{"formula": "hexagonal YCo3B2", "sg": "P6/mmm, No. 191", "xc": "r2SCAN+rVV10", "density of electronic states g(E) within roughly 0.2 eV on either side of the Fermi level [states/eV per atom]": 0.511}